First-principles data

crystal; space group; method; shear modulus G [GPa]; elastic modulus [GPa]; Poisson's ratio ν; density [g/cm^3]; bulk modulus [GPa]; universal anisotropy index A^U; measured
Ca4SnP; P4/mmm; r2SCAN; 24.0; 59.9; 0.25; 2.78; 39.5; 0.65; -
Ca2Mg; I4/mmm; r2SCAN; 13.5; 33.8; 0.25; 1.63; 22.9; 2.5; -
SrMgPdAg; R3m; r2SCAN; 22.6; 57.8; 0.28; 5.50; 41.7; 0.24; -
NiAsF; P21, #4; r2SCAN; 40.7; 107; 0.32; 5.88; 96.2; 0.66; -
Cu4Au5Zn4; I4/m, #87; r2SCAN; 30.6; 85.5; 0.39; 13.1; 135; 1.7; -
Mg3ZrNi8; R3m, #160; r2SCAN; 72.5; 187; 0.29; 6.76; 151; 0.18; -
CaY2Ni9; R3m, #160; r2SCAN; 58.3; 153; 0.31; 7.33; 135; 0.23; -
CaInGe; C2/m, #12; r2SCAN; 20.8; 54.8; 0.31; 5.14; 48.5; 2.2; -
Ba2Ca2Cu3HgO8; P4/mmm, #123; r2SCAN; 39.1; 103; 0.32; 6.11; 91.7; 3.6; Ba2Ca2Cu3HgO8 (Hg-1223, P4/mmm): bulk modulus 92.6 GPa (optimally doped)
Ti8Cu3Ag; P4/mmm, #123; r2SCAN; 57.7; 151; 0.31; 6.02; 130; 1.2; -
La2Ga2Al5; P4/mmm, #123; r2SCAN; 50.8; 123; 0.21; 4.84; 71.7; 0.08; -
Zr2Zn2GaAl; P-6m2; r2SCAN; 86.0; 208; 0.21; 6.58; 118; 0.30; -